DFT results

CoNb (#221), +1% axial strain in the [111] direction / LDA / volume: 13.5 Å³ per atom
AlBNP (#156), (0001) in-plane biaxial strain of -2% / r2SCAN / hole mass (harmonic mean over directions): 0.373 m_e / energy relative to the unstrained cell: 14.01 meV/atom / mean in-plane stress, positive in tension: -10.04 GPa
SiO2 (#181), (0001) in-plane biaxial strain of +1.5% / PBE / lattice constant a: 5.184 Å / lattice constant c: 5.487 Å / density: 2.344 g/cm³ / mean distance to the nearest neighbour: 1.627 Å / shortest distance from O to its first shell of neighbours: 1.627 Å / longest distance from O to its first shell of neighbours: 1.627 Å; vs experiment: unstrained SiO2 (β-quartz, P6222): density 2.53 g/cm³ (high-temperature phase); unstrained SiO2 (β-quartz, P6422): a = 5, c = 5.46 Å
Sn2Cd2SeTe3 (Pmm2) / PBEsol / density of states within about 0.2 eV of the Fermi level: 0.203 states/eV per atom
SnPbO2, 2D form, biaxially strained in plane by +1.6% / PBE / hole mass (harmonic mean over directions): 3.714 m_e / mean in-plane stress, positive in tension: 0.914 N/m
Ni2OSBr2 (#25) / optB88-vdW / density of states within about 0.2 eV of the Fermi level: 0.495 states/eV per atom / spin polarisation near the Fermi level: 15.49 % / largest spin moment on one atom: 0.348 μB
TlO4Cl (#216), (001) in-plane biaxial strain of +1.5% / PBE (remark: doubtful) / hole mass (harmonic mean over directions): 3.574 m_e
SnGeSi2O8 (#5) / PBE / electron effective mass: 0.61 electron masses